Computed values

Ca3Pt2Zn2As4 (space group P-3m1) / r²SCAN / enthalpy of formation: -0.97 eV atom⁻¹
CaAg2TiS4 (space group I-42m) / r²SCAN / enthalpy of formation: -1.16 eV atom⁻¹